At the HSE06+D3 level, TeAsBr in C2/m, #12 shows a lattice constant a of 13.44 Å, a lattice constant b of 3.926 Å, a lattice constant c of 8.709 Å, a density of 5.430 g/cm³, a mean distance to the nearest neighbour of 2.717 Å and a β of the conventional cell of 131.2 °. At the PBEsol level, Pb3SSe2 in P-3m1 (+0.75% biaxial strain in the (0001) plane) (remark: without LO-TO splitting) shows a top optical phonon of 198 cm-1. At the r²SCAN+SOC level, Fe₂Y in Fd3̄m, #227 shows a calculated band gap of 0.00 eV. According to rev-vdW-DF2, Zr₃NbSe₆Te₂ in P3m1, #156 has a volume of 25.5 Å³/atom. At the r²SCAN level, MoCs₂Br₅I in I4mm, #107 shows a volume of 37.4 Å³/atom. According to WC, Cs3Ag2I in P4/mmm has a calculated band gap of 0.29 eV. According to DD-r²SCANH, WYN₃ in C2/c, #15 (at 2.5 GPa) has a calculated smallest direct gap of 3.857 eV. At the PET-OMat-S (machine-learned potential) level, Al₂Ni₅Mg in I4/mmm, #139 shows an energy of formation of -0.39 eV/atom. At the HSE06 level, PbAl₄Pt in P4/mmm, #123 (remark: without LO-TO splitting) shows a top optical phonon of 361 cm-1. At the vdW-DF level, AgCoW₂ in Pmm2, #25 (at 6 GPa) shows a density of states within about 0.2 eV of the Fermi level of 0.808 states/eV per atom and a mean Fermi velocity of 3.358 10⁵ m/s. At the PBEsol level, C₁₄H₁₈Br₂At₂N₂ in P1̄, #2 (+1.5% uniaxial strain along [100], other dimensions held) (remark: doubtful) shows a mean electron mass of 3.42 m_e. At the vdW-DF-cx level, Sn₂AgAu₈ in C2/m, #12 (-0.5% uniaxial strain along [100]) shows a calculated band gap of 0.00 eV. At the PBEsol level, Cu₉Se₈ in Fm3̄m, #225 shows a volume of 18.3 Å³/atom. At the TM level, PbCoLa in P4/nmm, #129 (remark: doubtful) shows a volume of 24.7 Å³/atom. According to BEEF-vdW, GaAlSr₆O₂ in P4/mmm, #123 (P4/mmm order with 67% unlike pairs) has a volume of 28.0 Å³/atom. According to PET-OMat-S (machine-learned potential), Y4Ga3Sn in Pmm2 has a lowest optical phonon at the zone centre (negative if imaginary) of 47.49 cm⁻¹.